Simulation summary

We ran r²SCAN + one-dimensional multiphonon theory with HSE06 coupling on the vacancy–H complex (V_N–H_i) in β-Si3N4 (on N bonded to 3 Si at 1.73 Å on average, magnetization 0 μB per cell at charge +2 and 1 μB per cell at charge +1) (remark: one charge is never the lowest (negative U); other routes probably dominate; depends on where the coupling is taken; such values missed their lab check badly, and real capture can be far faster) and found that its hole capture cross-section σ_p at 300 K via direct multiphonon emission, defect charge q = +1 before capture is 3.5e-20 cm². When N on O's site in cubic Sc2O3 (space group Ia-3) (net spin 1 μB at charge +4 and 2 μB at charge +3, in a metastable form at charge +4) is calculated with DD-r²SCAN + one-dimensional multiphonon theory with HSE06 coupling (remark: may be a broken-symmetry spin state; one charge is never the lowest (negative U); an unsure charge correction; the carrier changes its orbital on the way; from an extrapolated curve; the repulsion is overstated; such values missed their lab check badly, and real capture can be far faster), the hole capture cross-section σ_p at 300 K via direct multiphonon emission, defect charge q = +3 before capture is 1.7e-22 cm². We ran HSE06 + one-dimensional multiphonon theory on the Sn–vacancy complex (Sn_Ga–V_O) in beta-Ga2O3 (on the 6-fold O-coordinated Ga site (mean Ga–O 2.00 Å) and the 4-fold Ga-coordinated O site (mean O–Ga 2.01 Å), magnetic moment 1 μB in the +2 charge state and 0 μB in the +1 state, metastable configuration for charges +2 and +1) (remark: one charge is never the lowest (negative U); the pair isn't bound at some charges; the host also self-traps holes; the repulsion is overstated; such values missed their lab check badly, and real capture can be far faster) and found that its hole capture cross-section σ_p at 300 K via direct multiphonon emission, defect charge q = +1 before capture is 2.1e-23 cm², its hole capture cross-section σ_p at 450 K via direct multiphonon emission, defect charge q = +1 before capture is 5.4e-22 cm², its hole capture coefficient C_p at 300 K by direct multiphonon capture, initial charge state +1 is 1.3e-16 cm³/s and its local Arrhenius activation energy of the cross-section for capturing a hole at charge +1, near 300 K is 0.21 eV. When Au on Si's site next to interstitial C in diamond cubic Si (space group Fd-3m) (net spin 1 μB at charge 0 and 0 μB at charge -1) is calculated with HISS + one-dimensional multiphonon theory with HSE06 coupling (remark: the spin is unsure; the same atoms are lower as another defect; may be a broken-symmetry spin state; from an extrapolated curve; other routes probably dominate; such values missed their lab check badly, and real capture can be far faster), the direct multiphonon electron capture cross-section at 300 K, charge state 0 is 1.7e-24 cm². We ran HSE06 + one-dimensional multiphonon theory on an Ag-on-Ti substitution (Ag_Ti) in antiferrodistortive SrTiO3 (net magnetization 1 μB (q = -2), 0 μB (q = -3)) (remark: depends on the cell's size; may include a distortion of the host itself; such values missed their lab check badly, and real capture can be far faster) and found that its direct multiphonon electron capture cross-section at 300 K, charge state -2 is 7.4e-16 cm², its direct multiphonon electron capture cross-section at 150 K, charge state -2 is 9.1e-16 cm², its direct multiphonon electron capture cross-section at 450 K, charge state -2 is 6.2e-16 cm², its direct multiphonon rate coefficient for electron capture at T = 300 K into the defect with initial charge q = -2 is 8.5e-09 cm³/s and its thermal activation energy of σ_n near 300 K, electron capture at q = -2 is -0.01 eV. When a N-on-O substitution (N_O) in anatase (TiO2) (net magnetization 2 μB (q = +3), 1 μB (q = +2), metastable geometry for q = +2) is calculated with HSE06 + one-dimensional multiphonon theory (remark: one charge is never the lowest (negative U); the host also self-traps holes; such values missed their lab check badly, and real capture can be far faster), the hole capture cross-section σ_p at 300 K via direct multiphonon emission, defect charge q = +2 before capture is 8e-18 cm², the hole capture cross-section σ_p at 150 K via direct multiphonon emission, defect charge q = +2 before capture is 1.8e-18 cm², the hole capture cross-section σ_p at 450 K via direct multiphonon emission, defect charge q = +2 before capture is 2e-17 cm², the hole capture coefficient C_p at 300 K by direct multiphonon capture, initial charge state +2 is 7.7e-11 cm³/s and the local Arrhenius activation energy of the cross-section for capturing a hole at charge +2, near 300 K is 0.06 eV. When a H interstitial defect (H_i) in ZrSiO4 (space group No. 141) (net magnetization 1 μB (q = 0), 0 μB (q = -1), metastable geometry for q = 0) is calculated with HSE06 + one-dimensional multiphonon theory (remark: one charge is never the lowest (negative U); one vibration describes it poorly; such values missed their lab check badly, and real capture can be far faster), the direct multiphonon electron capture cross-section at 300 K, charge state 0 is 1.7e-15 cm², the direct multiphonon electron capture cross-section at 150 K, charge state 0 is 1.7e-15 cm², the direct multiphonon electron capture cross-section at 450 K, charge state 0 is 1.9e-15 cm², the direct multiphonon rate coefficient for electron capture at T = 300 K into the defect with initial charge q = 0 is 9.5e-09 cm³/s and the thermal activation energy of σ_n near 300 K, electron capture at q = 0 is 0.01 eV. When the C–vacancy complex (C_N–V_Al) in AlN (net magnetization 0 μB (q = 0), 1 μB (q = -1), metastable geometry for q = -1) is calculated with HISS + one-dimensional multiphonon theory with HSE06 coupling (remark: it has rearranged away from the named sites; one charge is never the lowest (negative U); the same atoms are lower as another defect; depends on where the coupling is taken; such values missed their lab check badly, and real capture can be far faster), the direct multiphonon electron capture cross-section at 300 K, charge state 0 is 2e-17 cm². When S on O's site next to interstitial H in alpha-quartz SiO2 (space group P3221) (net spin 1 μB at charge 0 and 0 μB at charge -1, in a metastable form at charge -1) is calculated with DD-r²SCAN + one-dimensional multiphonon theory with HSE06 coupling (remark: one charge is never the lowest (negative U); one vibration describes it poorly; such values missed their lab check badly, and real capture can be far faster), the direct multiphonon electron capture cross-section at 300 K, charge state 0 is 1.9e-16 cm². When a Re-on-Al substitution (Re_Al) in sapphire (Al2O3) (net magnetization 1 μB (q = +3), 2 μB (q = +2)) is calculated with r²SCAN + one-dimensional multiphonon theory with HSE06 coupling (remark: the repulsion is overstated; such values missed their lab check badly, and real capture can be far faster), the hole capture cross-section σ_p at 300 K via direct multiphonon emission, defect charge q = +2 before capture is 5e-22 cm². We ran DD-r²SCAN + one-dimensional multiphonon theory with HSE06 coupling on a C-on-O substitution (C_O) in rutile SnO2 (magnetic moment 0 μB in charge state +4 and 1 μB in charge state +3, metastable configuration in charge states +4 and +3) (remark: it has rearranged away from the named sites; one charge is never the lowest (negative U); the same atoms are lower as another defect; an unsure charge correction; from an extrapolated curve; such values missed their lab check badly, and real capture can be far faster) and found that its direct multiphonon electron capture cross-section at 300 K, charge state +4 is 1.1e-13 cm². When the Sr–Li complex (Sr_Hf–Li_i) in monoclinic HfO2 (space group No. 14) (net magnetization 1 μB (q = +2), 0 μB (q = +1)) is calculated with DD-r²SCAN + one-dimensional multiphonon theory with HSE06 coupling (remark: the host also self-traps holes; from an extrapolated curve; such values missed their lab check badly, and real capture can be far faster), the hole capture cross-section σ_p at 300 K via direct multiphonon emission, defect charge q = +1 before capture is 1.5e-17 cm².